Calculated properties

a-Fe–P (81 at.% Fe and 19 at.% P) by r2SCAN (remark: a learned potential made the glass) → E-modulus 127.157 GPa